DFT results

Interstitial O next to interstitial O in HfZrO4 (Pc) (polar orthorhombic phase, Hf and Zr in alternate (001) planes, charge +1, spin 1/2, about C1 symmetry, nucleus: O with 2 Zr at 2.07 to 2.18 Å and 1 Hf at 2.08 Å, 2.64 Å from the atom with the most spin) was studied in r2SCAN on HSE06 geometries (remark: this charge is never the stable one; in a test radical the isotropic part was over 25% off the all-electron value), where its ¹⁷O isotropic hyperfine coupling constant equals -5.46 MHz and its axial component of the ¹⁷O hyperfine tensor, (A∥ − A_iso)/2 equals -4.05 MHz.
The reaction MoO2Cl2 → MoO2Cl* + Cl* at a full inhibitor layer of acetic acid (bound by AcOH → C2H3O2* + H*; 3.2 per nm²), less one molecule per cell, on clean (001) surface of C54-TiSi2 (A = 1.57 nm² per cell) was studied in r2SCAN+rVV10 (remark: not checked against measurements; the slab has a lower form), where its transition-state level, with the zero of energy at the separated reactants equals -3.14 eV and its reaction energy to the adsorbed products, relative to the separated reactants equals -3.47 eV.
gaseous SiHF2 (name: difluorosilyl radical) was studied in ωB97M-V//ωB97X-D3(BJ), where its proportion of Si 3p character in the vertically ionised molecular orbital equals 46 %, its proportion of Si 3s character in the vertically ionised molecular orbital equals 23 %, its proportion of F 2p character in the vertically ionised molecular orbital equals 14 %, its proportion of H 1s character in the vertically ionised molecular orbital equals 11 %, its residual weight of the vertically ionized orbital after projecting out the occupied free-atom shells equals 6 % and its RMS radius of the vertically ionized orbital equals 1.5 Å.
polar orthorhombic (Pca21) Hf0.5Zr0.5O2 with Ge on 6.25% of the cation sites and uncompensated vacancies on 1.56% of the O sites (stress-free, one quasi-random Hf15Zr15Ge2O63 cell, uniform polarization reversal through the tetragonal structure) was studied in HSE06 on r2SCAN+rVV10 geometries (remark: not checked against measurements; the tetragonal structure is distorted), where its energy barrier for polarization reversal equals 34.1 meV per formula unit.
Within r2SCAN+rVV10, SiMe3(NHSiMe3) adsorbed on diamond(100)-(2×1), with one H on each dimer atom (coverage 0.99 × 10¹⁴ cm⁻², molecular state) is found to have a surface preparation energy (distortion to the adsorption geometry) of 0.00 eV, an adsorbate deformation energy of 0.02 eV, an interaction energy between the deformed adsorbate and the deformed surface of -0.56 eV and a ΔE_c,nl on adsorption (nonlocal dispersion term) of -0.50 eV.
Within HSE06 on r2SCAN+rVV10 geometries, Yb-doped layered hexagonal AlN (25% of cation sites, layers held flat) (fully relaxed Al36Yb12N48 supercell, one special quasi-random structure) (remark: this method missed its lab check; 4f levels left out) is found to have a calculated VBM–CBM gap (counting any defect levels) of 2.98 eV.
the intermediate in the aqueous cleavage of the Si-N bond of SiH(OH)2-NHSiH3 (a cluster model of silicon nitride) by H3PO4 (3 further explicit waters, etchant at 1 mol/L, associative path; at this point: adduct) was studied in B3LYP-D4/C-PCM, where its distance between the central Si and the leaving N equals 2.020 Å.
The reaction RuO4 → RuO3* + O* at a full inhibitor layer of acetic acid (bound by AcOH → C2H3O2* + ½ H2; 6.7 per nm²), less one molecule per cell, on clean Cu(111) surface (A = 1.48 nm² per cell) was studied in r2SCAN+rVV10 (remark: the inhibitors move aside, over an unknown barrier), where its reacting Ru–O bond distance at the saddle point equals 2.78 Å, its reacting Ru–Cu bond distance at the saddle point equals 2.84 Å and its reacting O–Cu bond distance at the saddle point equals 1.90 Å.
Within r2SCAN, Cu diffusing by the vacancy mechanism in hexagonal tantalum diboride (P6/mmm) (Ta-site substitutional–vacancy pair, vacancy also on the Ta site) (remark: this method missed its lab check; the ideal crystal is unstable in this method) is found to have an E_a for diffusion at constant c_v of 5.18 eV.
A W atom (in C10H24N3W; bonded to 3 N, and to N of the surface) of the adsorbed product of the step N-H* + W(NtBu)2(NMe2)2 → N-W(NtBu)2(NMe2)* + HNMe2 on (0001) surface of β-Si3N4 with NH2 and NH coverages of 6.0 and 6.0 nm⁻² (surface coverage 0.67 nm⁻²) was studied in r2SCAN+rVV10 (remark: the product may have lower forms), where its minimum bond distance r_min(W–N) equals 1.75 Å, its longest W-N bond distance equals 1.96 Å, its interatomic distance of the W-N bond (adsorbate to substrate) equals 1.97 Å and its height along the surface normal, measured from the adsorbate-free slab's topmost heavy atom equals 2.0 Å.
Within r2SCAN+rVV10//rev-vdW-DF2, decomposition of adsorbed Ir(CH2CHCH2)(CO)3 to adsorbed Ir(CH2CHCH2)(CO)2 and adsorbed CO on the Ir(111) surface (remark: this method puts whole depositions too far uphill; a bond is so stretched that an adsorbate may be little more than its pieces; a ligand is bound by another atom than usual) is found to have a surface reaction energy ΔE, each adsorbate in its own cell of -0.82 eV.
An Ir-on-Si substitution in alpha-quartz silicon(IV) oxide (P3221) (N↑ − N↓ equivalent to 2 μB at q = +1 and 3 μB at q = 0, higher-lying local minimum at q = +1) was studied in HSE06 (remark: such energies were too low in their lab check), where its photon energy of vertical emission on electron capture at charge +1, if radiative equals 4.79 eV, its vertical optical transition energy for electron ionization at q = 0 equals 7.22 eV, its vertical emission energy for radiative capture of a hole by the defect in charge state 0 equals 0.60 eV and its E_abs for hole photoemission to the valence band from q = +1 (vertical) equals 3.03 eV.
Within rev-vdW-DF2, substitutional Ge at the Ti site 1.3 Å below the Al-terminated γ-TiAl(110) surface (indexed on the four-atom unit cell) (remark: this method missed its lab check on pure metals) is found to have a ΔE_sub (Ge from Ge(s), Ti to Ti(s)) of -0.24 eV and an E_segr from a like site at 4.2 Å depth to this site (negative if exothermic) of -0.35 eV.
CH2NH(ads) on Al3Sc(111) with Al/Sc termination was studied in detailed balance with unit sticking on r2SCAN+rVV10//rev-vdW-DF2 (remark: the same calculation in rev-vdW-DF2 missed its lab check on binding energies), where its desorption rate constant at 200 °C, log10(k/s⁻¹) equals -6.5, its desorption rate constant at 300 °C, log10(k/s⁻¹) equals -2.3 and its desorption rate constant at 400 °C, log10(k/s⁻¹) equals 0.6.
Within rev-vdW-DF2, α-moly disilicide (I4/mmm) is found to have a maximum phonon frequency without LO-TO splitting of 440 cm⁻¹, a zero-point vibrational energy (ZPVE) of 0.052 eV per atom and a S_vib at 298 K per mole of formula units of 61.1 J/(mol K).
the reaction Ir(CH2CHCH2)3* → Ir(CH2CHCH2)2(CH2CHCH)* + H* on Si-terminated IrSi(011) (axes b < a < c) was studied in harmonic transition-state theory on RPBE//rev-vdW-DF2, where its log10 of the forward rate coefficient in s⁻¹ at 200 °C equals 2.0, its log10 of the forward rate coefficient in s⁻¹ at 300 °C equals 3.9, its log10 of the forward rate coefficient in s⁻¹ at 400 °C equals 5.3, its log₁₀(k_−1/s⁻¹), reverse step, per site with θ = 1 for each reacting adsorbate, T = 300 °C equals -1.2 and its log10 of the reaction probability per gas-surface collision at 300 °C equals -9.6.